Calculated properties

Q: What does r2SCAN+rVV10 give for the reaction La-O + NH3 → La-NH2 + H-O of one molecule with one La-O bond in amorphous La2Si2O7 (at one 2.36 Å bond picked for a low transition state, with the attacked La bonded to 7 O, and the leaving O to 3 La at angles of 109° and 110° to the bond, at the transition state) (remark: a learned potential made the glass; other bonds change too; the attacked bond doesn't fully break)?
A: The net atomic charge on the attacked La (Bader) is 2.19 e, the partial charge (Bader) on the leaving O is -1.33 e, the net atomic charge of the molecule's N from Bader analysis is -1.46 e and the partial charge (Bader) on the transferred H is 0.53 e.

Q: What does r2SCAN+rVV10 give for the reaction La-O + HCl → La-Cl + H-O of one molecule with one La-O bond in La2O3 (amorphous) (state: product, site: one 2.33 Å bond selected for low TS energy, attacked La neighbours: 5 O, leaving O neighbours: 3 La, angles to the bond at O: 104°, 141°) (remark: a learned potential made the glass; other bonds change too; the molecule falls apart with no barrier; the attacked bond doesn't fully break)?
A: The net atomic charge on the attacked La (Bader) is 2.08 e, the partial charge (Bader) on the leaving O is -1.34 e, the net atomic charge of the molecule's Cl from Bader analysis is -0.80 e and the partial charge (Bader) on the transferred H is 0.57 e.